DFT results

trigonal ordered Cs1.5Na0.5ZnH4 (space group P-3m1)
functional: HSE06
calculated least direct gap: 4.80 eV
calculated band gap with spin-orbit coupling: 4.80 eV

InGa2Br8 (space group C2/m)
functional: r2SCAN+rVV10
calculated least direct gap: 0.49 eV

tetragonal WZrK2N4 (space group I-4)
functional: HSE06
calculated least direct gap: 3.55 eV
calculated band gap with spin-orbit coupling: 3.49 eV
calculated least direct gap with spin-orbit coupling: 3.53 eV

CaLaCuSe2S (space group Cmcm)
functional: HSE06
calculated least direct gap: 2.20 eV
calculated band gap with spin-orbit coupling: 1.84 eV

orthorhombic ordered Ba0.75Sr0.25O (space group Cmmm)
functional: GW (G₀W₀@r2SCAN)
calculated least direct gap: 3.96 eV
quasiparticle weight at valence top: 0.75
quasiparticle weight at conduction bottom: 0.84
calculated band gap with spin-orbit coupling: 3.87 eV
calculated least direct gap with spin-orbit coupling: 3.87 eV

triclinic In2O5P (space group P-1)
functional: HSE06
calculated least direct gap: 3.59 eV
calculated band gap with spin-orbit coupling: 3.35 eV

Ca2FeAl2Si3O13 (space group P21/m)
functional: r2SCAN+U
calculated least direct gap: 0.64 eV

orthorhombic Cu2Y2Sr2O7 (space group Ima2)
functional: HSE06
calculated least direct gap: 3.41 eV

monoclinic Cu2KIBrCl (space group P21/m)
functional: HSE06
calculated least direct gap: 3.41 eV
calculated band gap with spin-orbit coupling: 3.32 eV
calculated least direct gap with spin-orbit coupling: 3.32 eV

tetragonal PbCs2Br2Cl4 (space group I4/mmm)
functional: HSE06
calculated least direct gap: 1.76 eV
calculated band gap with spin-orbit coupling: 1.69 eV
calculated least direct gap with spin-orbit coupling: 1.69 eV

Na3Sc3CrO8 (space group R-3m)
functional: HSE06
calculated least direct gap: 2.74 eV

Tl3Er2ScTe6 (space group C2/m)
functional: HSE06
remark: 4f levels left out
calculated least direct gap: 1.32 eV

BaYAuTe3 (space group P21/m)
functional: HSE06
calculated least direct gap: 1.02 eV
calculated band gap with spin-orbit coupling: 0.77 eV
calculated least direct gap with spin-orbit coupling: 0.89 eV

monoclinic FeTlNa2O4 (space group P2/m)
functional: HSE06
calculated least direct gap: 2.68 eV
calculated band gap with spin-orbit coupling: 2.65 eV

orthorhombic ThCuNaS3 (space group Cmcm)
functional: r²SCAN
calculated least direct gap: 2.20 eV
calculated band gap with spin-orbit coupling: 2.16 eV

orthorhombic GaGd2SbO7 (space group Imma)
functional: r²SCAN
calculated least direct gap: 3.29 eV
calculated band gap with spin-orbit coupling: 3.21 eV

orthorhombic LaYO3 (lanthanum yttrium oxide) (space group Ibca)
functional: GW (G₀W₀@r2SCAN)
calculated least direct gap: 5.75 eV
quasiparticle weight at valence top: 0.76
quasiparticle weight at conduction bottom: 0.83
calculated band gap with spin-orbit coupling: 5.72 eV
calculated least direct gap with spin-orbit coupling: 5.73 eV

hexagonal YTlSeS (space group P-6m2)
functional: HSE06
calculated least direct gap: 3.07 eV
calculated band gap with spin-orbit coupling: 1.55 eV
calculated least direct gap with spin-orbit coupling: 2.94 eV

monoclinic EuCaI4 (space group P2/m)
functional: HSE06
calculated least direct gap: 3.07 eV
calculated band gap with spin-orbit coupling: 2.79 eV

rhombohedral TlLi2SbCl6 (space group R-3)
functional: HSE06
calculated least direct gap: 3.55 eV
calculated band gap with spin-orbit coupling: 3.23 eV
calculated least direct gap with spin-orbit coupling: 3.23 eV

monoclinic C14H13N3O3S (space group P21)
functional: HSE06
calculated least direct gap: 4.62 eV
calculated band gap with spin-orbit coupling: 4.43 eV

tetragonal Bi3TiNbO9 (bismuth titanium niobate) (space group I4mm)
functional: r²SCAN
calculated least direct gap: 2.74 eV
calculated band gap with spin-orbit coupling: 1.95 eV
measured: Bi3TiNbO9 (Cmc21): band gap 3.1 eV

monoclinic C9H4Br3N (space group P21/c)
functional: HSE06
calculated least direct gap: 3.61 eV
calculated band gap with spin-orbit coupling: 3.61 eV

trigonal Tc2HgO8 (space group P-3m1)
functional: HSE06
calculated least direct gap: 4.62 eV
calculated band gap with spin-orbit coupling: 4.33 eV
calculated least direct gap with spin-orbit coupling: 4.52 eV

tetragonal Sn2ZnBeAs4 (space group I-42m)
functional: GW (G₀W₀@r2SCAN)
calculated least direct gap: 0.99 eV
quasiparticle weight at valence top: 0.75
quasiparticle weight at conduction bottom: 0.77
calculated band gap with spin-orbit coupling: 0.80 eV
calculated least direct gap with spin-orbit coupling: 0.89 eV

monoclinic Fe4(C2O4)(PO4)2·2H2O (space group P21/c)
functional: HSE06
calculated least direct gap: 2.90 eV

orthorhombic AgYS2 (space group Pnma)
functional: HSE06
calculated least direct gap: 3.16 eV
calculated band gap with spin-orbit coupling: 3.15 eV

tetragonal RaCoCm2S5 (space group I4/mcm)
functional: HSE06
calculated least direct gap: 1.93 eV
calculated band gap with spin-orbit coupling: 1.91 eV

monoclinic C12H16Cl4CuN2 (space group C2/c)
functional: HSE06
calculated least direct gap: 3.00 eV

rhombohedral V2EuSr2O8 (space group R-3m)
functional: HSE06
calculated least direct gap: 1.65 eV

orthorhombic WRb2F8 (space group Imm2)
functional: HSE06
calculated least direct gap: 5.41 eV
calculated band gap with spin-orbit coupling: 5.39 eV
calculated least direct gap with spin-orbit coupling: 5.39 eV

rhombohedral Mn3YBa4O12 (space group R-3m)
functional: HSE06
calculated least direct gap: 0.37 eV